- alpha-alumina, aluminum-site magnesium paired with oxygen-site fluorine ($\mathrm{Mg_{Al}}$–$\mathrm{F_{O}}$), charge +1, spin 1/2, about C1 symmetry, nucleus: Al with 6 O at 1.82 to 2.08 Å, 2.08 Å from the atom with the most spin: DFT-HSE06 (remark: HSE06, which gave the structure, may spread the hole too far; the isotropic part lacks core polarization) ²⁷Al isotropic hyperfine coupling constant -9.38 MHz, ²⁷Al dipolar hyperfine coupling b (A$_{∥}$ = a$_{iso}$ + 2b) 0.89 MHz